{"compound": "BaCu₂O₂", "space_group": "I4₁/amd", "method": "DFT-HSE06", "remark": "with a line 93% as strong at 557 cm⁻¹", "frequency ω of the mode with the highest IR intensity at the HSE06 level [cm⁻¹]": 607}
{"compound": "CrDy₃O₆", "space_group": "R3̄", "method": "DFT-HSE06", "remark": "with a line 94% as strong at 450 cm⁻¹", "frequency ω of the mode with the highest IR intensity at the HSE06 level [cm⁻¹]": 362}
{"compound": "GeMnO₄", "space_group": "I4₁md", "method": "DFT-HSE06", "remark": "with a line 85% as strong at 357 cm⁻¹", "frequency ω of the mode with the highest IR intensity at the HSE06 level [cm⁻¹]": 548}
{"compound": "AsCuGeS", "space_group": "R3m", "method": "DFT-HSE06", "remark": "with a line 89% as strong at 267 cm⁻¹", "frequency ω of the mode with the highest IR intensity at the HSE06 level [cm⁻¹]": 406}
{"compound": "MnSe₄Tb₂", "space_group": "Fd3̄m", "method": "DFT-HSE06", "remark": "with a line 84% as strong at 183 cm⁻¹", "frequency ω of the mode with the highest IR intensity at the HSE06 level [cm⁻¹]": 121}
{"compound": "F₆FeLi₃", "space_group": "R3̄", "method": "DFT-HSE06", "remark": "with a line 81% as strong at 125 cm⁻¹", "frequency ω of the mode with the highest IR intensity at the HSE06 level [cm⁻¹]": 471}
{"compound": "Al₂Cu₂SeTe₃", "space_group": "C2", "method": "DFT-HSE06", "remark": "with a line 92% as strong at 292 cm⁻¹", "frequency ω of the mode with the highest IR intensity at the HSE06 level [cm⁻¹]": 330}
{"compound": "In2Ga3P3S3", "space_group": "Pmm2", "method": "DFT-HSE06", "remark": "with a line 93% as strong at 340 cm⁻¹", "frequency ω of the mode with the highest IR intensity at the HSE06 level [cm⁻¹]": 324}
{"compound": "CuNbO3F", "space_group": "P-1", "method": "DFT-HSE06", "remark": "with a line 98% as strong at 947 cm⁻¹", "frequency ω of the mode with the highest IR intensity at the HSE06 level [cm⁻¹]": 662}
{"compound": "BeCsF₃", "space_group": "Pnma", "method": "HSE06+D3", "remark": "with a line 90% as strong at 806 cm⁻¹", "frequency ω of the mode with the highest IR intensity at the HSE06 level [cm⁻¹]": 928}
{"compound": "GeI₃Li", "space_group": "Cmc2₁", "method": "HSE06+D3", "remark": "with a line 99% as strong at 141 cm⁻¹", "frequency ω of the mode with the highest IR intensity at the HSE06 level [cm⁻¹]": 218}
{"compound": "O₃PbTi", "space_group": "R3̄", "method": "HSE06+D3", "remark": "with a line 92% as strong at 280 cm⁻¹", "frequency ω of the mode with the highest IR intensity at the HSE06 level [cm⁻¹]": 391}